Computed values

crystal  space group  functional  result
AuCoS2  P63/mmc  BLYP+U  hole effective mass (harmonic mean over directions) 0.618 m₀
BaAg2SnS2Se2  C2  TM  hole effective mass (harmonic mean over directions) 0.376 m₀
GaAl3P2Sb2  P-4m2  DFT (r2SCAN)  hole effective mass (harmonic mean over directions) 0.242 m₀
ordered GaP0.6As0.4  Imm2  DFT-PBEsol  hole effective mass (harmonic mean over directions) 0.169 m₀; Hill-averaged shear modulus GH 48.97 GPa; Hill-averaged Young's modulus 121.6 GPa; Poisson's ratio (Voigt–Reuss–Hill average) 0.241; HV (empirical estimate) 7.394 GPa